amorphous In-Ga-Zn-O (In:Ga:Zn = 4:2:3), 96 O atoms, defect-free, melt-quenched sample 1 | HSE06 on r2SCAN geometries (remark: such values missed their lab check; a learned potential made the glass) | mean size of the quadrupole coupling C_Q of ¹⁷O (over all): 3.46 MHz | mean size of the quadrupole coupling C_Q of ¹⁷O (over the 37 bonded to 3 metals): 4.87 MHz | mean size of the quadrupole coupling C_Q of ¹⁷O (over the 59 bonded to 4 metals): 2.58 MHz
a-InGaZnO$_{4}$ (cooling rate 270 K/ps), 96 O atoms, defect-free, melt-quenched sample 6 | HSE06 on r2SCAN geometries (remark: such values missed their lab check; a learned potential made the glass) | mean size of the quadrupole coupling C_Q of ¹⁷O (over all): 3.95 MHz | mean size of the quadrupole coupling C_Q of ¹⁷O (over the 48 bonded to 3 metals): 4.96 MHz | mean size of the quadrupole coupling C_Q of ¹⁷O (over the 47 bonded to 4 metals): 2.90 MHz